interstitial H atom near the interface of Si3N4 with GaN(1-100), 0.0 Å into the GaN layer from interface 2, coordination 1 N (q = +1) and 1 Si (q = -1) | HSE06 hybrid DFT (remark: one site in one model; the defect moves or rebonds away from this site; the H stays a proton, with its electrons on the stack's own atoms; its depth differs with its charge; this method missed its lab check) | Hubbard U of the defect level, U_eff, with q = 0 as the middle charge state -1.25 eV
hexagonal La2O3 [P-3m1], Sn on La's site, net spin 1 μB at charge -2 and 0 μB at charge -3 | HISS (remark: one charge is never the lowest (negative U); the same atoms are lower as another defect; such barriers missed their lab check, and real ones can be far lower) | E_b,n (classical, CC diagram, q = -2 before capture) 0.00 eV | Marcus barrier for conduction-band electron capture by the -2 charge state 0.00 eV
a free-standing (111) film of 5 cation layers cut from monoclinic (P21/c) HfO2, with 3 HCl taken up on each face per 49 Å² cell | PBEsol on r2SCAN+rVV10 geometries (remark: not checked against measurements) | surface energy γ (mean of both faces, relative to the crystal and free HCl at 0 K) 0.02 J/m² | ΔE vs. bulk m-phase (P21/c) and free HCl at 0 K 5.8 meV per cation
amorphous InGaZnO_x (In/Ga/Zn molar ratio 1/2/1), Zn atom (bonded to 4 O; 3.88 Å from the defect) at an O vacancy (charge 0; the missing O was bonded to 2 Ga and 2 Zn; nearest metals Ga at 1.3 Å, Zn at 1.8 Å, Zn at 2.0 Å, Ga at 2.4 Å and Ga at 3.2 Å) | r2SCAN meta-GGA (remark: such values missed their lab check; a learned potential made the glass; includes a lasting rearrangement of the glass) | QCC C_Q for Zn-67 38.2 MHz | electric field gradient asymmetry parameter 0.23
clean (101) face of TiO2 in the anatase structure, C atom (bonded to 3 H and Al; C-Al 1.97 Å) of intact adsorbed AlMe2Cl, at a coverage of 0.86/nm² | r2SCAN on r2SCAN+rVV10 geometries | Bader charge on C in the ground state -0.69 e | C Bader charge (core-hole state, incl. hole charge) -1.37 e | number of electrons gained by the adsorbate on core-hole formation from Bader analysis, which overestimates the charge transfer 0.13
cyclo[CH2CH2CH2CHCH] adsorbed on Mo/N-terminated β-Mo2N(001) | optB88-vdW//rev-vdW-DF2 (remark: the same calculation in rev-vdW-DF2 missed its lab check) | ΔE_ads (negative for stable adsorption) -1.65 eV | ΔE_form (ref. CH4(g) and H2(g)) 3.15 eV
W [Im-3m], Hf on W's site | optB86b-vdW on r2SCAN geometries (remark: not checked against measurements) | heat of solution of Hf from bulk hafnium -0.27 eV
S adsorbed on clean Al(100), coverage 12.6 nm⁻², 1.27 nm^2 surface supercell | r2SCAN+rVV10 (remark: a rebuilt layer, which a real surface needn't reach) | no. of broken back bonds (whole cell) 53
CH3N(CH3)CHCH* dissociation to CH3N(CH2)CHCH* + H* on the CoSi2(110) surface exposing both Co and Si | RPBE//rev-vdW-DF2 | E_a from the adsorbed reactant 1.17 eV
the reaction SiHCl3* → SiHCl2* + Cl* on Si-terminated C54-TiSi2(111) precovered with 5.9 I per nm², 1.36 nm² cell | RPBE//rev-vdW-DF2 (remark: the surface itself rearranges; an adsorbed state may be short-lived; the layer has a lower arrangement that the search missed; only an estimate, as no saddle converged) | E_a of the reverse step, with the products adsorbed apart as the reference 1.35 eV
cubic Si [Fd-3m], oxygen on the silicon site at the undissociated 60° dislocation, Burgers vector 1/2⟨110⟩, line along ⟨110⟩, glide plane (111), core structure: glide set, with a 5/7 ring and its core atoms paired along the line, one defect per 15.4 Å of line | HSE06 on r2SCAN geometries (remark: the same calculation in r2SCAN missed its lab check) | defect–dislocation binding energy at E_F = E_V + 0.23 eV, positive for attraction 3.12 eV | defect–dislocation binding energy at E_F = E_V + 0.73 eV, positive for attraction 3.12 eV
a shorted capacitor of polar (Pca21) ZrO2 (001) between SrO-ended SrVO3(001) electrodes, 8 cation planes thick, cubic perovskite SrVO3 strained to fit the film, abrupt single-domain model, polarization counted from cubic fluorite | PBEsol with a finer k-mesh on r2SCAN+rVV10 geometries (remark: the same calculation in HSE06 missed its lab check; the electrode is strained by up to 6.3%; sensitive to spin) | conduction-band offset from the electrode Fermi level (P away from the interface) 1.22 eV | electron Schottky barrier height with polarization pointing toward the interface 1.81 eV | p-type SBH (polarization into the interface) 2.03 eV
reaction Ru(tmm)(CO)3* → Ru(CH2C(CH)CH2)(CO)3* + H* on Ru(10-15) precovered with 8.9 O per nm², 1.69 nm² cell, tmm: trimethylenemethane | harmonic transition-state theory on rev-vdW-DF2 (remark: this method missed its lab check on clean surfaces' barriers; the layer rearranges into a higher form than its reference, and a lower one may exist; an adsorbed state may be short-lived; the layer has a lower arrangement that the search missed; the search may have missed a lower arrangement of the layer; the barrier may be too low, as DFT didn't follow the whole path; may be too fast, as any rise to the separated fragments isn't counted) | log10(k_f/s⁻¹) at 200 °C 0.6 | log10(k_f/s⁻¹) at 300 °C 2.8 | log10(k_f/s⁻¹) at 400 °C 4.4
Ge(100)-(2×1), with one F on each dimer atom, etch step (*Ge)2(*GeF)GeF + Br2(g) → (*Ge)2GeBrF + *GeBrF (Br2 breaking the Ge-Ge dimer bond), 1.28 nm² cell | r2SCAN+rVV10 | change in the slab's outward dipole per simulation cell from the unreacted surface to the products before desorption 0.35 e Å
HfSiO4 [I41/amd], F on O's site next to Y on Hf's site, charge -1, spin 1/2, about Cs symmetry, nucleus: O with 1 Si at 1.64 Å and 2 Hf at 2.08 to 2.28 Å, 1.64 Å from the atom with the most spin, mean of 2 alike | r2SCAN on HSE06 geometries (remark: this charge is never the stable one; in a test radical the isotropic part was over 25% off the all-electron value) | isotropic hyperfine interaction with the oxygen-17 nucleus -58.8 MHz | ¹⁷O anisotropic HFCC A_aniso (A∥ = A_iso + 2A_aniso) -8.42 MHz
reaction [Sn(HSO4)(H2O)4]⁺ ⇌ [Sn(SO4)(H2O)3] + H2O + H⁺ in aqueous solution, ligand, in any protonation state: sulfate | ωB97M-V/SMD//B3LYP-D4 with 12 explicit outer waters (remark: this method missed its lab check; the method's mean absolute error on like measurements is 1.6 log units) | pKa value at 25 °C -2.2 | standard-state reaction Gibbs free energy (25 °C) -12.7 kJ mol⁻¹